First-principles data

We ran HSE on monoclinic BaSrMgSi2O7 in P21 and found that its theoretical band gap is 6.30 eV.

When the (111) surface plane of tetragonal ZrNiBC in P4/nmm (spin-paired calculation) is calculated with r²SCAN, the surface energy per unit area is 1.90 J m⁻².

We ran r²SCAN on Li3Mo15Se19 in P21/m and found that its magnetic moment is 0.00 μB per atom.

We ran r2SCAN+rVV10 on CuPtPS2 in Cmc21 and found that its volume is 16.4 Å^3/atom.